Simulation summary

With GGA-PBEsol, we obtain for substitutional vanadium on the Ti site (site 2 of 3) in monoclinic Ti5In6 (space group #12) (1 in every 15 substituted) a substitutional energy of 0.83 eV. Calculations on substitutional Si on the As site (site 1 of 2) in triclinic In3Ga3P4As2 (space group #1) (1 in every 6 substituted) with GGA-PBEsol yield a substitutional energy of 1.41 eV. With rVV10, we obtain for Li substituting for Mo in 2H-MoS2 (space group P63/mmc) (1 in 8) (remark: doubtful) a substitutional energy of 3.87 eV. Calculations on Ca substituting for Au in Nb3Au2 (space group I4/mmm) (1 in 10) with GGA-PBEsol yield a substitutional energy of 1.22 eV. Calculations on Cu substituting for Ag in AgFeS2 (space group I-42d) (1 in 16) with r²SCAN yield a substitutional energy of -0.25 eV. Calculations on substitutional Ir on the Pt site (next to 3 Pt and 3 Te) in mitrofanovite Pt3Te4 (space group #166) (1 in every 12 substituted) with GGA-PBEsol yield a substitutional energy of 0.87 eV. With DFT-LDA, we obtain for substitutional Se on the Br site in rhombohedral CsBeBr3 (space group #160) (1 in every 27 substituted) (remark: doubtful: it includes the strain energy of another functional's geometry) a substitutional energy of 2.98 eV. With GGA-PBEsol, we obtain for substitutional F on the O site (3-fold site) in monoclinic CaH2PbO2Br2 (space group #8) (1 in every 8 substituted) a substitutional energy of 1.65 eV. Calculations on substitutional Pb on the Ga site in tetragonal LaIr2Ga2 (space group #139) (1 in every 10 substituted) with SG4 (remark: doubtful: it includes the strain energy of another functional's geometry) yield a substitutional energy of 1.73 eV. With r²SCAN, we obtain for substitutional W on the Mo site (site 1 of 4) in tetragonal NbMo7 (space group #123) (1 in every 28 substituted) a substitutional energy of -0.02 eV. With MS0, we obtain for substitutional Au on the Pt site (site 2 of 2) in orthorhombic MgScPt4Si2 (space group #38) (1 in every 12 substituted) (remark: doubtful: it includes the strain energy of another functional's geometry) a substitutional energy of 0.80 eV. With BEEF-vdW, we obtain for Pt substituting for Ni (5-fold site) in ScNi2Ge3 (space group Fmmm) (1 in 8) (remark: doubtful: it includes the strain energy of another functional's geometry) a substitutional energy of 0.01 eV. Calculations on Ag substituting for Zn (next to 4 Te) in Zn3STe2 (space group C222) (1 in 12) with BEEF-vdW (remark: doubtful: it includes the strain energy of another functional's geometry) yield a substitutional energy of 1.07 eV. Calculations on substitutional Bi on the S site in tetragonal ordered Cs1.5K0.5S (space group #115) (1 in every 8 substituted) with HSE yield a substitutional energy of 2.83 eV. Calculations on substitutional Ge on the Al site in a sheet of MgAl2Se4 (1 in every 8 substituted) with HSE (remark: doubtful: it includes the strain energy of another functional's geometry) yield a substitutional energy of 2.59 eV. With MACE-MPA-0 (machine-learned potential), we obtain for substitutional H on the O site (site 5 of 5) in y-Y2Si2O7 (1 in every 28 substituted) a substitutional energy of 4.75 eV. Calculations on substitutional Sc on the Y site (next to 6 S) in trigonal Y3SeS2 (space group #164) (1 in every 12 substituted) with r²SCAN yield a substitutional energy of 0.51 eV. Calculations on substitutional Zn on the Al site (4-fold site) in monoclinic CaAl2SiO6 (space group #9) (1 in every 8 substituted) with r²SCAN yield a substitutional energy of 6.63 eV. Calculations on substitutional Cl on the Te site in tetradymite-type Sb2SeTe2 (1 in every 14 substituted) with optB86b-vdW (remark: doubtful: it includes the strain energy of another functional's geometry) yield a substitutional energy of -0.53 eV. Calculations on substitutional Pb on the Al site in monoclinic Ga5AlAs5Sb (space group #6) (1 in every 4 substituted) with vdW-DF3-opt2 (remark: doubtful: it includes the strain energy of another functional's geometry) yield a substitutional energy of 1.81 eV. Calculations on substitutional Cl on the Se site (site 2 of 6) in trigonal HfZrTaSe6 (space group #156) (1 in every 24 substituted) with r2SCAN+D3(BJ) yield a substitutional energy of -0.43 eV. With HSE, we obtain for substitutional P on the Sn site in pyrite-type SnO2 (space group #205) (1 in every 8 substituted) a substitutional energy of 2.40 eV. Calculations on substitutional Sn on the Al site (site 2 of 2) in triclinic Ga4Al3As7 (space group #1) (1 in every 6 substituted) with DFT-LDA (remark: doubtful: it includes the strain energy of another functional's geometry) yield a substitutional energy of 1.62 eV. With r²SCAN, we obtain for substitutional Nb on the Ga site in Ti2GaN MAX phase (1 in every 8 substituted) a substitutional energy of 1.30 eV.